orthorhombic CaVCrB₆ in Imm2, no. 44, (001)-plane biaxial strain: +1.6%, cell clamped out of plane
functional: hybrid DFT (HSE06)
density of states within about 0.2 eV of the Fermi level: 0.298 states/eV per atom
energy relative to the unstrained cell: 7.571 meV/atom
mean in-plane stress, positive in tension: 7.889 GPa

trigonal Cu₂Si₃ in P-3m1, no. 164
functional: DFT (r2SCAN)
formation energy: 0.3 eV/atom